DFT results

Compound	Space group	Case	Method	Result
InAlB2N4	#6	-	PBE0	calculated minimum direct energy gap 2.717 eV
LaSc2RuO6	#146	+4.5% shear, axes [0001] and [1-100]	DFT (PBEsol)	total magnetic moment per atom 0.1 μB/atom
PdIr	#166	biaxial ε_∥ = +1.2%, (0001) plane	PW91	Fermi velocity averaged over the Fermi surface 4.135 10⁵ m/s
SnSi7Ge8	#8	-	r2SCAN meta-GGA	electron effective mass m* 0.29 m_0